First-principles data

rev-vdW-DF2 predicts that H₂ adsorbed on Mo(110) with a precoverage of 3.6 PF₃ nm⁻² (in-plane cell area 1.12 nm²) (remark: this method missed its lab check on clean surfaces; it may split as it lands) has an adsorption energy E_ads (negative = bound) of -0.48 eV.
optB88-vdW//rev-vdW-DF2 predicts that HCHO(ads) on Cl-precovered Ir(111) with an Cl areal density of 7.8 × 10^14 cm⁻² (in-plane cell area 1.03 nm²) (remark: the same calculation in rev-vdW-DF2 missed its lab check on clean surfaces; the layer rearranges into a higher form than its reference, and a lower one may exist; an adsorbed state may be short-lived; the search may have missed a lower arrangement of the layer) has an adsorption energy E_ads (negative = bound) of -0.40 eV and a ΔE_ads relative to the clean surface (positive = weaker adsorption) of 0.64 eV.